{"compound": "Ge(111), with one H on each top Ge atom", "system": "etch step (*Ge)Ge(OH)3 + HCl(g) → *GeH + GeCl(OH)3(g) (HCl breaking the last Ge-Ge back bond), 1.25 nm² cell", "method": "r2SCAN+rVV10", "zero-point correction to the activation barrier (from the adsorbed state) [eV]": -0.04, "zero-point correction to the transition-state energy (relative to the separated reactants) [eV]": 0.02, "zero-point correction to the adsorption energy before reaction [eV]": 0.06, "zero-point correction to the reaction energy (from the separated reactants to the separated products) [eV]": 0.03}
{"compound": "(110)-oriented Mo surface carrying 50% of a monolayer of O in threefold hollows with 2×1 ordering", "system": "reaction SiH3(NiPr2) → SiH3* + NiPr2* (dissociative adsorption), lateral cell area of 1.12 nm²", "method": "r2SCAN+rVV10", "zero-point correction to the activation barrier (from the adsorbed state) [eV]": -0.04, "zero-point correction to the transition-state energy (relative to the separated reactants) [eV]": -0.06, "zero-point correction to the adsorption energy before reaction [eV]": -0.02, "zero-point correction to the reaction energy (from the separated reactants to the product) [eV]": -0.04}
{"compound": "H-terminated Si(110) (one H per surface Si atom)", "system": "etch step (*Si)Si(OH)3 + HF(g) → *SiH + SiF(OH)3(g) (HF breaking the last Si-Si back bond; once the site has reacted with 2 H2O), 1.25 nm² slab model", "method": "r2SCAN+rVV10", "zero-point correction to the activation barrier (from the adsorbed state) [eV]": -0.08, "zero-point correction to the transition-state energy (relative to the separated reactants) [eV]": 0.01, "zero-point correction to the adsorption energy before reaction [eV]": 0.09}
{"compound": "α-cristobalite SiO2(101) surface with 4.9 single silanol groups/nm²", "system": "reaction Sn-O-H* + Sn(NMe2)4 → Sn-O-Sn(NMe2)3* + HNMe2 (next cycle's ligand exchange; following O-H* + SnCl4 → O-SnCl3* + HCl and then O-SnCl3* + H2O → O-SnCl2(OH)* + HCl and then O-SnCl2(OH)* + H2O → O-SnCl(OH)2* + HCl and then O-SnCl(OH)2* + H2O → O-Sn(OH)3* + HCl; the grafted Sn is bonded to one O and one OH of the surface), lateral cell size 1.63 nm²", "method": "r2SCAN+rVV10", "remark": "the starting surface has a lower form", "zero-point correction to the activation barrier (from the adsorbed state) [eV]": -0.10, "zero-point correction to the transition-state energy (relative to the separated reactants) [eV]": -0.07, "zero-point correction to the adsorption energy before reaction [eV]": 0.03, "zero-point correction to the reaction energy (from the separated reactants to the separated products) [eV]": 0.01}
{"compound": "amorphous Si3N4 with NH2 and NH surface densities of 4.3 and 4.3 nm⁻²", "system": "etch step (*N)3Si(NH2) + HF(g) + NH3(g) → (*N)3SiF + NH3(g) + NH3(g) (HF replacing NH2, with NH3 as the proton's relay), reacting Si initially has N nearest neighbors at 1.73, 1.73, 1.79 and 1.79 Å and loses its bond to the one at 1.73 Å, 1.16 nm² cell", "method": "r2SCAN+rVV10", "remark": "a proton is already shared or passed in the adsorbed state; one patch of a glass that a learned potential made; one site of one small amorphous model; the surface is metastable, as it has a lower form", "zero-point correction to the activation barrier (from the adsorbed state) [eV]": 0.04, "zero-point correction to the co-adsorption energy of both molecules before reaction [eV]": 0.18}
{"compound": "clean InAs(001)-β2(2×4)", "system": "reaction CCl4(g) → CCl3* + Cl* (dissociative adsorption; CCl3 goes to the As atom and Cl to the In atom) at a threefold atom at the trench's edge and the dimer atom that it bears (bare In and bare As), lateral cell area of 2.96 nm²", "method": "r2SCAN+rVV10", "remark": "its electronic state is in doubt", "zero-point correction to the activation barrier (from the adsorbed state) [eV]": -0.03, "zero-point correction to the transition-state energy (relative to the separated reactants) [eV]": -0.02}
{"compound": "hydroxylated β-Ga2O3(010), with 5.8 terminal OH and 5.8 bridging OH per nm²", "system": "reaction O-H* + SiH3(NiPr2) → O-SiH3* + HNiPr2 (first ligand exchange), 1.37 nm² cell", "method": "r2SCAN+rVV10", "remark": "other bonds change too", "zero-point correction to the activation barrier (from the adsorbed state) [eV]": 0.07, "zero-point correction to the transition-state energy (relative to the separated reactants) [eV]": 0.08, "zero-point correction to the reaction energy (from the separated reactants to the separated products) [eV]": 0.03}
{"compound": "AlN (10-10) surface, otherwise clean", "system": "reaction Al(CH3)3(g) + NH2* → NH(Al(CH3)2)* + CH4(g) (exchange with a surface group; the two bonds swap partners) at a surface Al atom, neighbouring N capped by H, 1.23 nm² simulation cell", "method": "r2SCAN+rVV10", "zero-point correction to the activation barrier (from the adsorbed state) [eV]": -0.14, "zero-point correction to the transition-state energy (relative to the separated reactants) [eV]": 0.00, "zero-point correction to the adsorption energy before reaction [eV]": 0.14, "zero-point correction to the reaction energy (from the separated reactants to the separated products) [eV]": 0.04}